First-principles data

Cu(111) on top of anatase-type TiO₂(101) / r²SCAN+rVV10 / equilibrium interface separation deq 1.99 Å
cubic VN(100) contact on hexagonal MgTe(101̄0) / r²SCAN+rVV10 with HSE06 band edges (remark: this method failed a lab check: a barrier's change between two metals on one substrate) / n-type Schottky barrier height 1.72 eV / p-type Schottky barrier height 1.39 eV